Calculated properties

Within HISS, In3 Mg4 Pt4 Zn1 in P-43m, No. 215 (remark: doubtful) is found to have a formation energy referenced to the F-43m phases of MgPtIn and MgPtZn of 11.54 meV/atom.